Formula  Space group  System  Functional  Result
rhombohedral In₄NSb₃  R3m, rhombohedral  -  GGA-PBEsol  mean density of states in a window of roughly ±0.2 eV centred on EF 0.208 states/eV per atom
orthorhombic Rh₃Sr₄P  Pmm2, orthorhombic  -  r²SCAN+rVV10  mean density of states in a window of roughly ±0.2 eV centred on EF 0.621 states/eV per atom
monoclinic Co₂MnSe₄  C2/m, monoclinic  -  GGA-PBEsol  mean density of states in a window of roughly ±0.2 eV centred on EF 0.621 states/eV per atom; spin polarisation in the vicinity of the Fermi level -11.91 %; highest spin magnetic moment among all atomic sites 2.350 μB
rhombohedral InPd₃NiSc  R3m, rhombohedral  on the lattice of GdNiPd3In  GGA-PBEsol  mean density of states in a window of roughly ±0.2 eV centred on EF 0.660 states/eV per atom